Simulation summary

| Formula | System | Theory | Remark | E_t − E_v (+1/0), a-ZrO₂ [eV] | E_C − E_t (+1/0, a-ZrO₂) [eV] | E_t − E_v (+1/0), a-Al₂O₃ [eV] | E_C − E_t (+1/0, a-Al₂O₃) [eV] |
|---|---|---|---|---|---|---|---|
| aluminum on the zirconium site near the interface of a-ZrO₂ on a-Al₂O₃ | 7-coordinated site (all O) in amorphous ZrO₂, 0.7 Å away from interface 1 | DFT-HSE06 | one site in one model; a metastable level; includes a wider rearrangement of the stack; involves a charge at which the stack's own anions bond to each other; not converged with the cell's size; this method missed its lab check | 2.16 | 2.91 | 2.20 | 3.23 |